First-principles data

We ran DFT-r2SCAN on the (100) ordered In0.75Al0.25P surface [P-43m, #215] (terminated by half a plane of In over 2 P) and found that its empty surface states below conduction bottom is 0.12 eV and its tensile surface stress averaged over directions is 0.2 N/m. When the (001) Ga2Sr2S5 surface [Pbca, #61] (terminated by S over Sr) is calculated with DFT-r2SCAN, the empty surface states below conduction bottom is 0.20 eV and the tensile surface stress averaged over directions is 0.4 N/m. We ran DFT-r2SCAN on the (010) FeBaN2 surface [Cmce, #64] (terminated by Ba over 2 N) (remark: The ionisation energy lies outside the usual range, so it may be wrong) and found that its empty surface states below conduction bottom is 0.10 eV and its tensile surface stress averaged over directions is 1.1 N/m. We ran r2SCAN+U on the (10-1) double perovskite MnCoNd2O6 surface (terminated by O over O, O and Nd2CoMn) (remark: 4f levels left out) and found that its empty surface states below conduction bottom is 0.62 eV and its tensile surface stress averaged over directions is 1.2 N/m.